Simulation summary

compound & case & functional & remark & C_Q (e²qQ/h) of ¹⁷O [MHz] \\
\hline
amorphous InGaZnO4 (cooled at 3 K/ps) & O atom (bonded to 1 In and 2 Ga; to 1 In, 2 Ga and 1 Zn without the defect; 3.37 Å from the defect) at interstitial H (charge -1; as H on metal; nearest metals Zn at 1.7 Å, In at 1.8 Å, In at 2.8 Å, Ga at 3.3 Å and Zn at 3.5 Å) & HSE06 on r²SCAN geometries & such values missed their lab check; a learned potential made the glass; usually not the lowest form at this charge & 6.05 \\